The vacancy-hydrogen pair (v_Ga–H_i) in zinc-blende GaP in F-43m, cubic (charge -1, spin 1/2, about Cs symmetry, nucleus: P with 3 Ga at 2.32 to 2.34 Å, 3.67 Å from the atom with the most spin, mean of 2 alike) was studied in PBEsol on HSE06 geometries (remark: the isotropic part lacks core polarization; in a test radical the isotropic part was over 25% off the all-electron value), where its isotropic ³¹P hyperfine coupling constant equals 100 MHz and its ³¹P dipolar HFC A_dip (A∥ = A_iso + 2A_dip) equals 20.5 MHz.
Within r2SCAN on r2SCAN+rVV10 geometries, the reaction Ga-O + H2 → Ga-H + H-O of one molecule with one Ga-O bond in amorphous phase of Ga2O3 (minimum from a search over such bonds) (remark: the same calculation in r2SCAN+rVV10 missed its lab check on reaction energies; a learned potential made the glass; the search is unsure in glasses with a metal; reducing the cations instead may be far more favourable; the attacked bond doesn't fully break) is found to have an energy of reaction from the separated gas molecule and glass, negative when energetically favored of -0.52 eV.
The aluminum-tantalum pair (Al_Hf–Ta_Hf) in monoclinic HfO2 (charge +1, spin 1/2, about C1 symmetry, nucleus: Al with 6 O at 1.84 to 2.10 Å, part of the defect, 2.08 Å from the atom with the most spin) was studied in HSE (remark: a lower, rearranged state exists; the isotropic part lacks core polarization), where its isotropic hyperfine parameter a for ²⁷Al equals -16.3 MHz and its axial part b of the aluminum-27 hyperfine interaction (A∥ = A_iso + 2b) equals 0.87 MHz.
interstitial O close to the interface of Al2O3 on the As-terminated (001) surface of In0.5Ga0.5As (3.1 Å into the In0.5Ga0.5As from interface 1, the upper As-terminated (001) face of In0.5Ga0.5As against Al2O3, bonded to 1 As + 1 Ga at charge 0, bonded to 1 Al + 1 Ga at charge -2) was studied in r²SCAN (remark: one site in one model; shallow levels aren't counted), where its thermodynamically stable charge state for all Fermi levels in the In0.5Ga0.5As gap equals 0.00 e.
The reaction F(g) → F(surface) on initially bare Au(111), after adsorbing 13.7 F per nm² (0.87 nm² cell) was studied in r2SCAN+rVV10 (remark: this method missed its lab check; a rebuilt layer, which a real surface needn't reach), where its coverage-averaged reaction energy, 0 → this coverage equals -2.64 eV.
the reaction Al(C2H5)2Cl* → Al(C2H5)Cl* + C2H5* on Al-terminated NiAl(100) was studied in RPBE//rev-vdW-DF2, where its activation barrier relative to the adsorbed reactant equals 0.17 eV and its Ea,app (from the gas-phase reactant) equals -0.79 eV.
Within HISS, H interstitial in amorphous Sn-Zn-O (Sn:Zn = 1:2) (remark: a learned potential made the glass; not checked against measurements; some of its traps are shallow in r2SCAN, and may ionise in a larger cell) is found to have a site-to-site variation (standard deviation) of the +1/-1 defect level of 0.25 eV, a site-to-site variation (standard deviation) of the +1/-1 level, after any energetically favorable hop at each charge of 0.23 eV and a standard deviation over sites of the (+1/-1) transition level (only hydride configurations counted for charge -1) of 0.27 eV.
Within rev-vdW-DF2//r2SCAN+rVV10, the etch step Br2(g) → Br (on a further Ge) + Br (on the site's own Ge), with the surface's Ge-Ge and Ge-Ge (the named bond) parted (the first reaction of Br2 near the Ge-Ge back bond of (*Ge)2GeBr2; once the site has reacted with 1 HBr) on (111) surface of germanium with one H atop every top-layer Ge atom (cell area 1.25 nm²) (remark: r2SCAN+rVV10 missed its lab check on barriers; a lower path may exist; another bond may react more easily) is found to have an activation energy from the adsorbed state of 0.59 eV, an energy of the TS referenced to the separated reactants of 0.11 eV and an Ea,rev of 0.47 eV.